Calculated properties

Q: What does GGA-PBE give for the neutral Vac_Ti defect in CrTiS₄ (space group Cmmm, #65) (simulation box of 24 atoms)?
A: The electronic density of states near the Fermi level (within about 0.4 eV) is 0.604 states/eV per atom, the electron spin polarization in an energy window around E_F is 50.40 %, the net μ_spin per cell is 5.276 μB and the maximum local spin moment is 1.879 μB.

Q: What does PBE+D3 give for Ge₉Sn₂C (space group Cm, #8)?
A: The electronic density of states near the Fermi level (within about 0.4 eV) is 0.074 states/eV per atom.